Computed values

Compound, Theory, Energy from the start [eV]
"HfO2: the (−111) surface of monoclinic HfO2 with 5 F and 1 H added, and 2 O removed, structure aed510", PBEsol, -0.30